Formula & Symmetry & Theory & Result & observed \\
\hline
trigonal RbAlMo2O8 (rubidium aluminum molybdenum oxide) & P-3m1 & DFT-r2SCAN & ΔE_f -2.44 eV/atom & - \\
V2Br5Cl & P1 & r²SCAN+U+rVV10 & net magnetic moment μ 0.00 Bohr magnetons per atom & - \\
tetragonal Y-Sn-Bi compound Y8Sn5Bi & I-4 & DFT-r2SCAN & atomic volume 28.8 Å³/atom & - \\
cubic Mn & Im-3m & DFT-r2SCAN & Mn 3d projected DOS at the Fermi level (states/eV per Mn atom) 0.52 & - \\
rhombohedral Mn3Rh3Se8 (manganese rhodium selenide) & R-3m & DFT-r2SCAN & product of resistivity and electron mean free path along the least favourable axis 87.2 ×10⁻¹⁶ Ω m²; spin polarisation of the current 100 % & - \\
hexagonal Ho-Cu-Al compound HoCuAl & P-62m & DFT-r2SCAN & CIELAB lightness L* 78; redness (a*) 0.00; CIELAB b* 0.00; CIELAB chroma 0.00 & - \\
monoclinic AsP3 & Cm & r²SCAN+rVV10 & bulk elastic modulus 32 GPa & - \\
monoclinic MgCrSi2O6 & C2/c & r²SCAN+U & hydrostatic pressure coefficient of the energy gap 4.0 meV/GPa; calculated change in band gap per unit volumetric strain -0.40 eV; calculated derivative of the smallest direct gap with respect to ln V -0.40 eV; logarithmic derivative of the magnetic moment with respect to volume 0.04; incompressibility K 102 GPa & bulk modulus 133 GPa (clinopyroxene HP-C2/c, high-pressure phase) \\